First-principles data

BaMg2In4Al [R-3m]
functional: r²SCAN
imaginary part of the interband dielectric function at 3 eV: 12
imaginary part of the interband dielectric function at 5 eV: 1.7

CaFe3F9 [P2_1/m]
functional: r²SCAN+U
calcium electric field gradient (Vzz): -0.98 ×10²¹ V/m²
EFG asymmetry parameter η at the Ca site: 0.31
absolute value of the nuclear quadrupole coupling constant of calcium: 0.965 MHz
maximum calcium nuclear quadrupole resonance (NQR) frequency: 0.205 MHz